First-principles data

Crystal	Symmetry	Case	Method	Energy of formation [eV]
tetragonal Sr2Pt4NiSi3	P-4m2, #115	V_Si (q = 0) defect (4-fold site), 30 atoms per supercell, pure elements as reference	GGA-PBEsol	2.01
InGaB2P4	Amm2	neutral P-on-Ga antisite, 32-atom cell, from the pure elements	GGA-PBEsol	2.00